DFT results

Task: estimate the DFT-PBEsol result for a phosphorus atom occupying a boron lattice site (6-fold site) in oP10-FeB₄ (6.25% P).
Answer: density of states within about 0.4 eV of the Fermi level 0.432 states/eV per atom

Task: estimate the DFT-HSE06 result for Re substituting for Ta in Ta (space group Im-3m) (1 in 32) (remark: doubtful: it includes the strain energy of another functional's geometry).
Answer: substitution energy -1.30 eV

Q: What does DD-r2SCANH give for a neutral vacancy on the thallium sublattice in Rb₂KTlI₄ (space group P2/m, monoclinic) (32-atom cell) (remark: doubtful: the k-mesh, or the interpolation on it, may be too coarse)?
A: The calculated widest gap near the Fermi level is 4.587 eV.

Q: What does DFT-HSE06 give for ZrMoCr₂C₂ (space group P4mm, tetragonal)?
A: The density of states within about 0.4 eV of the Fermi level is 0.446 states/eV per atom.

Task: estimate the DFT-r2SCAN result for Ba8Zn4N4SbAs2P (space group Cm).
Answer: mean electron mass 1.03 electron masses

Q: What does OFR2 give for ordered TaWS₂.₅Se₁.₅ (space group P3m1, trigonal)?
A: The density of states within about 0.4 eV of the Fermi level is 0.344 states/eV per atom.

Q: What does DFT-r2SCAN give for the (110) Y₅Zn surface (space group P4/mmm, tetragonal) (10.0 Å film)?
A: The calculated band gap is 0.00 eV.

Q: What does DFT-PBEsol give for V₂FeNiSn₂ (space group I4̄2d, tetragonal)?
A: The elastic constant C13 is 105.2 GPa, the elastic constant C33 is 271.2 GPa, the elastic constant C44 is 47.05 GPa, the Poisson's ratio (Hill average) is 0.341, the longitudinal speed of sound in a polycrystal is 5.456 km/s and the transverse speed of sound in a polycrystal is 2.678 km/s.

Q: What does DFT-r2SCAN give for neutral antisite cobalt on the nickel sublattice in Co₄NiCu (space group P6̄, hexagonal) (36-atom cell)?
A: The mean outward shift of the defect site's first shell of neighbours is -0.001 Å and the largest shift of a host atom is 0.021 Å.

Task: estimate the DFT-PBEsol result for neutral antisite niobium on the zirconium sublattice in Hf₂ZrNbN₄ (space group Pmm2, orthorhombic) (32-atom cell).
Answer: density of states within about 0.4 eV of the Fermi level 0.328 states/eV per atom

Q: What does HSEsol give for Ru₂Pt₃ (space group R3̄m, rhombohedral)?
A: The calculated band gap is 0.00 eV.

Task: estimate the DFT-r2SCAN result for V₂AlN (space group P6₃/mmc, hexagonal).
Answer: lattice constant a 2.845 Å and lattice constant c 13.13 Å